PBEsol on HSE06 geometries predicts that a Mn$_\text{Ga}$ center in zincblende GaAs (charge 0, spin 2, about C3v symmetry, nucleus: As with 3 Ga at 2.43 to 2.44 Å and 1 Mn at 2.52 Å, 2.52 Å from the atom with the most spin) has a ⁷⁵As NQCC of -25.3 MHz and a site spin magnetisation (Voronoi-cell integration) of -0.060 electrons.